{"compound": "niobium metal", "space_group": "Im-3m, No. 229", "system": "diffusion of the Re_{Nb}-v_{Nb} complex, path: the lowest for long-range travel", "method": "DFT-PBEsol", "remark": "this method missed its lab check", "lowest principal component of the activation elastic dipole tensor, transition state minus the orientation average of the ground state (positive if the crystal expands) [eV]": -3.2, "intermediate principal component of the activation elastic dipole, saddle point minus orientation-averaged ground state (positive if it expands the crystal) [eV]": 1.9, "max. principal value of the migration dipole tensor, transition state minus orientational average of the ground state (> 0 for expansion) [eV]": 1.9}
{"compound": "D022 TaNi3", "space_group": "I4/mmm", "system": "averaged over orientations, single crystal with fully diffuse surfaces", "method": "RPBE + a Boltzmann size-effect model", "remark": "not checked against measurements; its bulk resistivity comes from a calculation that missed its lab check", "line resistivity at 295 K (5 nm CD, aspect ratio 1) [uOhm cm]": 39.0, "line resistivity at 295 K (10 nm CD, aspect ratio 1) [uOhm cm]": 24.7, "line resistivity at 295 K (20 nm CD, aspect ratio 1) [uOhm cm]": 17.4, "line resistivity at 295 K (50 nm CD, aspect ratio 1) [uOhm cm]": 13.2}
{"compound": "LaMo6S8", "space_group": "R-3", "system": "r2SCAN structure", "method": "DFT (r2SCAN)", "resistivity–mean free path product for transport along a, constant-λ approximation [×10⁻¹⁶ Ω m²]": 85.8, "ρ₀λ product along c (constant mean free path approximation) [×10⁻¹⁶ Ω m²]": 26.4, "resistivity × mean free path (constant MFP, based on direction-averaged conductivity) [×10⁻¹⁶ Ω m²]": 49.1}
{"compound": "SiCl(CH3)2* → Si(CH3)2* + Cl* on Ir(111)", "method": "optB88-vdW//rev-vdW-DF2", "remark": "not checked against measurements", "reaction energy with each species adsorbed separately [eV]": -0.03}
{"compound": "reaction Al(CH3CH(CH2)CH3)3* → Al(CH3CH(CH2)CH3)2* + CH3CH(CH2)CH3* on Al-terminated θ-CuAl2(001) precovered with 2.7 CH3CH(CH2)CH3 per nm²", "system": "1.83 nm² cell", "method": "harmonic transition-state theory on r2SCAN+rVV10//rev-vdW-DF2", "remark": "the same calculation in rev-vdW-DF2 missed its lab check on clean surfaces' barriers; the layer rearranges into a higher form than its reference, and a lower one may exist; the search may have missed a lower arrangement of the layer; no saddle, as the path falls straight to the products; may be too fast, as any rise to the separated fragments isn't counted", "log10(reaction probability per collision from the gas) at 300 °C, site blocking by the layer ignored": 0.0}
{"compound": "thermal Ru ALD on Ru(0001) using CpRu(CO)2Me and O3", "system": "doses: 10 Pa for 2 s then 100 Pa for 10 s, with 5 s purges", "method": "a mean-field microkinetic model on r2SCAN+rVV10//rev-vdW-DF2 (worse than guessing on published processes)", "remark": "this model missed its lab check; the model has no sink for the precursor's carbon, so any that stays limits growth", "minimum temperature of the ALD window, scanned from 50 to 400 °C [°C]": 250}
{"compound": "β-silicon nitride", "system": "C–C defect pair (CSi–CN), charge +2, spin 1/2, on the N site with 3 Si at a mean 1.73 Å, about Cs symmetry, nucleus: N with 3 Si at 1.73 to 1.76 Å, 3.04 Å from the atom with the most spin, mean of 2 alike", "method": "hybrid DFT (HSE06)", "p-projected spin magnetization within the atom's PAW sphere [electrons]": 0.013}
{"compound": "bare amorphous HfO2", "system": "reaction Hf(acac)2* + Hacac(g) → Hf(acac)3* + H* (on O) at a top Hf atom (originally bonded to 5 O), 1.19 nm² cell", "method": "RPBE//r2SCAN+rVV10", "remark": "not checked against measurements; a state may be metastable; crowded by its periodic images; one patch of a glass that a learned potential made", "ΔE_rxn for the ligand-uptake step [eV]": -0.45}
{"compound": "gaseous HNSi", "system": "name: iminosilylene", "method": "binary-encounter-Bethe (BEB) theory on Hartree-Fock orbitals with an ωB97M-V threshold", "remark": "not checked against measurements", "σ_ion (total, electron impact, 100 eV) [Å²]": 5.57, "σ_ion (total, electron impact, 200 eV) [Å²]": 4.22, "σ_ion (total, electron impact, 500 eV) [Å²]": 2.39, "σ_ion (total, electron impact, 1000 eV) [Å²]": 1.43}
{"compound": "CH3CH2CH2CH adsorbed on Pt(111)", "method": "r2SCAN+rVV10//rev-vdW-DF2", "remark": "the same calculation in rev-vdW-DF2 missed its lab check", "energy of formation from CH4(g) and H2(g) [eV]": 2.35}
{"compound": "Al3Hf", "space_group": "I4/mmm", "system": "interstitial Al, D022 structure", "method": "DFT (r2SCAN)", "remark": "not checked against measurements", "pressure derivative of the migration enthalpy, ∂Hm/∂p, for hops along c [Å³]": 5.4, "Vineyard prefactor of the jump rate, c-axis hop [THz]": 2.2, "absolute value of the imaginary vibrational frequency at the transition state for the jump along the c axis [THz]": 2.9}
{"compound": "a-InGaZnO4 at a low density of 5.53 g/cm³", "system": "In atom (with a share of the trapped electrons; neighbours O at 2.07, 2.28, 2.29 and 2.37 Å; nearest metal Zn at 2.73 Å; 2.83 Å from the defect) at interstitial H (charge -1; as a hydroxyl; nearest metals Zn at 2.4 Å, Ga at 2.4 Å, Ga at 2.5 Å, Ga at 2.6 Å and In at 2.7 Å)", "method": "DFT (r2SCAN)", "remark": "a learned potential made the glass; metals trap two of the electrons, and in HSE06 such forms are almost never as stable as charge +1; includes a lasting rearrangement of the glass", "change in s-orbital occupation in the atomic sphere relative to the same atom in the defect-free structure": 0.15}
{"compound": "Al(N(CH3)2)3 adsorbed on the Al-terminated Al3Ta(110) surface", "method": "rev-vdW-DF2", "ΔE_ZPE,ads [eV]": 0.04, "net QTAIM charge on the adsorbate [e]": -0.80, "ΔΦ (after minus before adsorption) at one adsorbate per 1.86 nm² [eV]": -0.45, "ω_max of the adsorbate (harmonic) [cm⁻¹]": 3004}
{"compound": "the reaction CH3OH* → CH2OH* + H* on Mo(110) precovered with 10.7 F per nm²", "system": "1.12 nm² cell", "method": "r2SCAN+rVV10//rev-vdW-DF2", "remark": "not checked against measurements; the layer rearranges into a lower form than its reference; the layer rearranges into a higher form than its reference, and a lower one may exist; the layer has a lower arrangement that the search missed", "reaction energy with each species adsorbed separately [eV]": 0.13}
{"compound": "ZnS", "space_group": "F-43m", "system": "intrinsic stacking fault on (111), under 2% compressive biaxial strain in the plane, repeated every 44 Å", "method": "TASK on r2SCAN geometries", "remark": "not checked against measurements; a shift away from the gap comes only from the repetition", "calculated band gap reduction [eV]": -0.007, "valence band maximum relative to that of the perfect crystal [eV]": 0.003, "E_CBM − E_CBM(perfect crystal) [eV]": 0.009}
{"compound": "single gas-phase pair of neutral H and Li atoms", "system": "lowest electronic state found, relative to the separate atoms", "method": "scalar-relativistic LDA", "remark": "not checked against measurements", "interatomic potential at 0.6 Å [eV]": 11.30, "interatomic potential at 0.7 Å [eV]": 6.728, "interatomic potential at 0.8 Å [eV]": 3.572, "interatomic potential at 0.9 Å [eV]": 1.389, "interatomic potential at 1 Å [eV]": -0.111, "interatomic potential at 1.1 Å [eV]": -1.127}
{"compound": "hydroxylated monoclinic ZrO2(-111) surface (4.5 bridging OH/nm²)", "system": "Zr atom (in C5H6OZr; bonded to O and 5 C, and to 3 O of the surface) of the adsorbed product of the step (O)2Zr(C5H5)(NMe2)* + H2O → (O)2Zr(C5H5)(OH)* + HNMe2 (earlier: ZrCp(NMe2)3 binds at O-H and loses NMe2 as HNMe2, then the grafted group loses NMe2 as HNMe2 to another O-H), coverage 0.75 per nm²", "method": "PBEsol ΔSCF on r2SCAN+rVV10 geometries", "remark": "its lab check passed, but had no case like this; its calibration, in a metal, may not carry over; the product may have lower forms; less sure for a transition metal in a compound", "Zr 3d5/2 core ionization energy (relative to the vacuum level of the surface with no adsorbate, calibrated using one experimental peak) [eV]": 185.58}
{"compound": "CH3F* on Al/Ir-terminated IrAl(110)", "method": "RPBE//rev-vdW-DF2", "remark": "the same calculation in rev-vdW-DF2 missed its lab check", "binding energy to the surface (negative if bound) [eV]": 0.10, "reaction energy to form it from the gases CH4, HF and H2 [eV]": 1.30}
{"compound": "Ge-doped InP (F-43m, 6.25% of P sites substituted, 1.2×10²¹ cm⁻³)", "system": "periodic array of neutral dopants, at the undoped r2SCAN+rVV10 lattice, no spin-orbit coupling", "method": "DFT (r2SCAN)", "remark": "not checked against measurements", "fraction of spectral weight remaining in the unfolded band at the Fermi surface (FS) [%]": 63, "Ge-derived fraction of the band at the Fermi level EF [%]": 16, "pre-doping band weight on the replaced atom at EF [%]": 4.6}
{"compound": "gaseous WFCl4⁻", "system": "triplet, anion of: tetrachlorofluorotungsten", "method": "ωB97M-V//ωB97X-D3(BJ)", "remark": "the singlet is spin-contaminated, so the true gap is probably about twice this", "triplet-to-singlet electronic energy change [eV]": 0.30}
{"compound": "Sn_2 cluster on α-Al2O3(0001) hydroxylated with 15.3 bridging OH per nm²", "system": "lowest flat-lying form", "method": "r2SCAN+rVV10", "smallest Sn-Sn separation within the cluster [Å]": 2.76, "nearest-neighbor distance to a surface O atom [Å]": 2.33, "Q_Bader of the cluster [e]": 0.06, "cluster-projected net spin moment, Hirshfeld scheme [μ_B]": 0.0, "cluster–support adhesion energy, E_adh (gas-phase cluster fixed in the adsorbed geometry as reference, positive for binding) [eV]": 1.58}
{"compound": "Ti-substituted C54-TiSi2(111) (Si-terminated, one Si → Ti, site depth 0.6 Å)", "system": "axes a < b < c", "method": "BEEF-vdW on rescaled rev-vdW-DF2 geometries", "remark": "the same calculation in rev-vdW-DF2 missed its lab check on pure metals; the clean surface is partly reconstructed", "substitution energy E_sub (Ti on the Si site, elemental solid reference states) [eV]": 1.29, "E_seg (vs. equivalent site 4.4 Å deep, negative when this site is preferred) [eV]": 0.49}
{"compound": "reaction [Ti(OH)4(H2O)2] + C8H6O4 ⇌ [Ti(C8H5O4)(OH)3(H2O)2] + H2O in aqueous solution", "system": "ligand, in any protonation state: phthalate", "method": "ωB97M-V/SMD//B3LYP-D4 with 12 explicit outer waters", "remark": "not checked against measurements, and ωB97M-V/SMD's mean absolute error on binding constants is 1.8 log units", "log10(Keq) at T = 25 °C": 8.4, "standard Gibbs energy of reaction (ΔrG°) at 25 °C [kJ mol⁻¹]": -47.9}
{"compound": "α-quartz silicon dioxide", "system": "vanadium on the Si site, net spin 0 μB at charge +1 and 1 μB at charge 0", "method": "DFT (r2SCAN)", "remark": "such barriers missed their lab check, and real ones can be far lower", "Marcus electron-capture barrier, q = +1 [eV]": 1.92, "Eb,p (classical, CC diagram, q = 0 before capture) [eV]": 0.48, "Marcus barrier for valence-band hole capture by the 0 charge state [eV]": 0.40}
{"compound": "slab model of the orthorhombic Pca21 Hf0.5Zr0.5O2 (001) surface (free-standing, 6 cation layers)", "system": "polar axis c, Hf and Zr in alternate planes, with 1 × (O replaced by N on the positive face and O replaced by F on the negative face) per 26 Å² cell", "method": "r2SCAN on r2SCAN+rVV10 geometries", "remark": "not checked against measurements; rough, as the bare film leaves this phase", "energy change from the bare film (per pair of charges put on the faces, taking up HF and NH3 and giving off H2O, negative if favorable) [eV]": 2.308}
{"compound": "Si2H6* on Co/Si-terminated CoSi(100)", "method": "rev-vdW-DF2", "remark": "this method missed its lab check; some starts fell apart, so it may be short-lived", "binding energy to the surface (negative if bound) [eV]": -2.26, "energy of formation from SiH4(g) and H2(g) [eV]": -2.15}
{"compound": "elemental silver", "space_group": "Fm-3m, No. 225", "system": "impurity-diffusion jump of one tin atom into a neighboring silver vacancy, 2.9 Å jump with fractional vector 0, 0.5, 0.5", "method": "DFT-PBEsol", "remark": "not checked against measurements", "activation barrier for the jump [eV]": 0.50}
{"compound": "two CsCl-type RuAl(110) electrodes joined by 7.9 B atoms per nm²", "system": "listed from the bottom up, close-packed rows parallel", "method": "LAK + Landauer transport", "remark": "the same calculation in r2SCAN missed its lab check on sharp joins of pure metals; an idealized interface", "RA product [fΩ m²]": 1.30, "R̄ [%]": 63.8, "Landauer–Büttiker conductance per unit area [×10¹⁵ S/m²]": 0.4907}
{"compound": "the reaction Al(C2H5)(CH3)* → Al(CH3)* + C2H5* on Al-terminated Al3Ti(110)", "method": "harmonic transition-state theory on rev-vdW-DF2", "remark": "this method missed its lab check on barriers; no saddle, as the path falls straight to the products", "log10 of the forward rate constant in s⁻¹ at 200 °C": 12.0, "log10 of the forward rate constant in s⁻¹ at 300 °C": 12.0, "log10 of the forward rate constant in s⁻¹ at 400 °C": 12.0, "log10(k_rev/s⁻¹) at 300 °C, per site at unit coverages": 11.5}
{"compound": "gas-phase reaction Hf(NMe2)3(OPh) → Hf(NMe2)3 + OPh", "method": "CCSD(T)//PBE0-D3(BJ)", "remark": "not checked against measurements", "bond dissociation enthalpy, ΔH_298 [kJ mol⁻¹]": 453.8}
{"compound": "reaction [B(OH)3] + H2O2 ⇌ [B(HO2)(OH)2] + H2O in aqueous solution", "system": "ligand, in any protonation state: peroxide", "method": "ωB97M-V/SMD//B3LYP-D4 with 12 explicit outer waters plus a DLPNO-CCSD(T) correction found without them", "remark": "not checked against measurements, and ωB97M-V/SMD's mean absolute error on binding constants is 1.8 log units", "log10(Keq) at T = 25 °C": 0.5}
{"compound": "a-Ga2O3", "system": "O atom (neighbours Ga at 1.96 Å (which has 5 O), Ga at 1.97 Å (5 O), Ga at 2.01 Å (6 O); 2.62 Å from the defect) at interstitial H (charge -1; as H on metal; nearest metals Ga at 1.5 Å, Ga at 3.0 Å, Ga at 3.1 Å, Ga at 3.1 Å and Ga at 3.2 Å)", "method": "DFT (r2SCAN)", "remark": "not checked against measurements; a learned potential made the glass; usually not the lowest form at this charge; without the cell's charged background, about 0.2 eV higher per unit of positive charge; with the core hole its sign may differ", "initial-state O 1s core-level binding energy shift relative to the O average in the defect-free film [eV]": -1.17, "ΔEB(O 1s, initial state) with respect to the same site in the defect-free cell [eV]": -0.89}